{"compound": "ordered Hg0.5Zn0.5S0.5Se0.5(11-20)", "space_group": "R3m, No. 160", "system": "d_slab = 6.2 Å", "method": "DFT-PBE", "surface energy [J/m2]": 0.26}
{"compound": "ordered AlP0.5As0.5(11-20)", "space_group": "R3m, No. 160", "system": "d_slab = 11.8 Å", "method": "DFT (r2SCAN)", "remark": "doubtful: it includes the strain energy of another functional's geometry", "surface energy [J/m2]": 0.94}
{"compound": "InAl2Sb3(100)", "space_group": "Imm2, No. 44", "system": "d_slab = 4.4 Å", "method": "DFT-PBEsol", "surface energy [J/m2]": 0.48}
{"compound": "rock-salt InN", "space_group": "Fm-3m", "system": "(001) surface, 11.6 Å film", "method": "DFT-PBEsol", "surface energy [J/m2]": 0.93}
{"compound": "In2O3(100)", "space_group": "C2/m, No. 12", "system": "d_slab = 5.8 Å", "method": "r²SCAN+D3(BJ)", "remark": "doubtful: it includes the strain energy of another functional's geometry", "surface energy [J/m2]": 1.09}
{"compound": "CaCl2(111)", "space_group": "Fm-3m, No. 225", "system": "d_slab = 15.3 Å", "method": "PET-OMAD-S (machine-learned potential)", "surface energy [J/m2]": 0.18}
{"compound": "L12 Ni3Fe(111)", "system": "d_slab = 4.1 Å", "method": "revPBE", "remark": "doubtful: it includes the strain energy of another functional's geometry", "surface energy [J/m2]": 1.81}
{"compound": "KHg2(110)", "space_group": "Imma, No. 74", "system": "d_slab = 6.5 Å", "method": "PET-OMAD-S (machine-learned potential)", "surface energy [J/m2]": 0.32}
{"compound": "B20 MnSi(001)", "system": "d_slab = 9.1 Å", "method": "DFT-PBE", "surface energy [J/m2]": 2.04}
{"compound": "CoPd(11-20)", "space_group": "P-6m2, No. 187", "system": "d_slab = 9.3 Å", "method": "DFT-PBEsol", "surface energy [J/m2]": 2.10}
{"compound": "Hf2CN", "space_group": "R-3m", "system": "(11-20) surface, 8.1 Å film", "method": "PET-OMAD-S (machine-learned potential)", "surface energy [J/m2]": 3.28}
{"compound": "ordered CdS0.5Se0.5(110)", "space_group": "P4/mmm, No. 123", "system": "d_slab = 11.1 Å", "method": "DFT (LDA)", "remark": "doubtful: it includes the strain energy of another functional's geometry", "surface energy [J/m2]": 0.43}
{"compound": "InGaMgO4(11-20)", "space_group": "R3m, No. 160", "system": "d_slab = 6.7 Å", "method": "DFT-PBE", "remark": "doubtful: it includes the strain energy of another functional's geometry", "surface energy [J/m2]": 1.09}
{"compound": "IrCoNiSi6(100)", "space_group": "I4mm, No. 107", "system": "d_slab = 3.9 Å", "method": "SevenNet-l3i5 (machine-learned potential)", "surface energy [J/m2]": 1.37}
{"compound": "galena (PbS)", "space_group": "Fm-3m", "system": "(110) surface, 6.4 Å film", "method": "DFT-PBE", "surface energy [J/m2]": 0.57}
{"compound": "Co2GeSi", "space_group": "P21", "system": "(001) surface, 9.0 Å film", "method": "DFT-PBE", "remark": "doubtful: it includes the strain energy of another functional's geometry", "surface energy [J/m2]": 1.78}
{"compound": "GeSiN2O", "space_group": "P21", "system": "(100) surface, 9.6 Å film", "method": "SevenNet-l3i5 (machine-learned potential)", "surface energy [J/m2]": 1.67}
{"compound": "In2GaAl3As6(100)", "space_group": "C2/m, No. 12", "system": "d_slab = 20.4 Å", "method": "PET-OMat-S (machine-learned potential)", "surface energy [J/m2]": 0.42}
{"compound": "zinc-blende AlSb(110)", "system": "d_slab = 10.9 Å", "method": "vdW-DF-C09", "remark": "doubtful: it includes the strain energy of another functional's geometry", "surface energy [J/m2]": 0.77}
{"compound": "ordered Hf0.25Ti0.75(100)", "space_group": "Imm2, No. 44", "system": "d_slab = 7.5 Å", "method": "revPBE", "remark": "doubtful: it includes the strain energy of another functional's geometry", "surface energy [J/m2]": 1.84}
{"compound": "beta-LiAsSe2(010)", "system": "d_slab = 5.4 Å", "method": "revPBE+D3(BJ)", "remark": "doubtful: it includes the strain energy of another functional's geometry", "surface energy [J/m2]": 0.45}
{"compound": "fcc Cu(311)", "system": "d_slab = 14.0 Å", "method": "rev-vdW-DF2", "remark": "doubtful: it includes the strain energy of another functional's geometry", "surface energy [J/m2]": 1.80, "experiment": "Cu (Fm-3m): mean surface energy = 1.7 J/m² (approximate, solid-vapour)"}
{"compound": "bct In(001)", "system": "d_slab = 20.2 Å", "method": "DFT (r2SCAN)", "surface energy [J/m2]": 0.39, "experiment": "In (I4/mmm): mean surface energy = 0.63 J/m² (generally measured just below melting point)"}
{"compound": "θ-Al2Cu(100)", "space_group": "I4/mcm, No. 140", "system": "d_slab = 11.9 Å", "method": "AM05", "remark": "doubtful: it includes the strain energy of another functional's geometry", "surface energy [J/m2]": 1.73}